When a free-standing (110)-oriented film of polar orthorhombic HfO₂ (Pmn21, 5 cation layers thick) (1 adsorbed HF per face per 47 Å² surface unit cell, indices based on a 3.4 × 5.1 × 3.8 Å unit cell) is calculated with one-shot HSE06 on r2SCAN+rVV10 orbitals and geometries (remark: not checked against measurements), the surface energy per unit area (mean of both faces, relative to the crystal and free HF at 0 K) is 0.56 J m-2, the E_rel w.r.t. monoclinic P21/c bulk and HF(g) at 0 K is 300.2 meV per cation, the ΔE_bulk of the parent phase relative to the m-phase (P21/c) is 136.2 meV per cation and the adsorption energy per HF relative to the bare film (negative if favorable) is -2.119 eV.